Calculated properties

crystal; symmetry; system; theory; remark; closest cadmium–oxygen distance, charge state +2 [Å]; magnitude of the Cd displacement from its lattice site for defect charge +2 [Å]; closest cadmium–oxygen distance, charge state -2 [Å]; magnitude of the Cd displacement from its lattice site for defect charge -2 [Å]
Pb2ZrTiO6; R3m; Cd_Ti defect; HSE06; this charge state isn't settled; 2.12; 0.10; 2.16; 0.03